diamond cubic Si (Fd-3m), Te on Si's site next to Te on Si's site, charge +1, spin 1/2, about C3v symmetry, nucleus: Si with 4 Si at 2.35 to 2.36 Å, 5.73 Å from the atom with the most spin, mean of 6 alike | HSE06 (remark: probably depends on the cell's size; the isotropic part lacks core polarization) | isotropic ²⁹Si hyperfine coupling a: -18.0 MHz | axial ²⁹Si hyperfine coupling b (A∥ = a + 2b): -0.33 MHz
4H-SiC (P63mc), Be on Si's site next to F on C's site, 4H polytype, charge 0, spin 1/2, on the hexagonal site of Si and the quasi-cubic site of C, about C1 symmetry, nucleus: Si with 4 C at 1.88 to 1.89 Å, 2.91 Å from the atom with the most spin | DD-PBE0 on HSE06 geometries (remark: this charge is never the stable one; the isotropic part lacks core polarization) | isotropic ²⁹Si hyperfine coupling a: -34.1 MHz | axial ²⁹Si hyperfine coupling b (A∥ = a + 2b): -1.96 MHz
zinc-blende SiGe (F-43m), Nb on Si's site, an ordered alloy, charge 0, spin 1/2, about D2d symmetry, nucleus: Si with 4 Ge at 2.39 to 2.40 Å, 7.85 Å from the atom with the most spin, mean of 8 alike | PBEsol on HSE06 geometries (remark: the isotropic part lacks core polarization) | isotropic ²⁹Si hyperfine coupling a: -2.29 MHz | axial ²⁹Si hyperfine coupling b (A∥ = a + 2b): 0.12 MHz